Simulation summary

Cs2TiCl6 (space group Fm-3m) was studied in HSE06, where its computed smallest direct gap equals 3.63 eV. Ba(OH)I (space group Pnma) was studied in r²SCAN+rVV10, where its computed smallest direct gap equals 4.71 eV.